Q: What does r²SCAN+rVV10+SOC give for a 2D sheet of ordered Sn$_{0.5}$Ge$_{0.5}$F$_2$ in P2$_1$, no. 4 (1-layer) (remark: doubtful: it includes the strain energy of another functional's geometry)?
A: The cleavage energy is 0.4 J/m².